WF6 adsorbed on the clean β-Ga2O3(010) surface, molecularly adsorbed at 0.73 per nm² / r2SCAN+rVV10 (remark: the surface is metastable, as it has a lower form; at best metastable, as a reacted form is lower in r2SCAN+rVV10; a bond of the surface opens) / shortest bond from adsorbate F to surface Ga: 1.85 Å / shortest bond from adsorbate W to surface O: 1.77 Å / largest change in W-F bond length on adsorption: 0.294 Å